We ran rev-vdW-DF2 on Pd2PtSe6 [R-3, #148] (remark: doubtful: it includes the strain energy of another functional's geometry) and found that its PdSe2–PtSe2 mixing energy (P-3m1 endmembers as reference) is 2.229 meV atom⁻¹.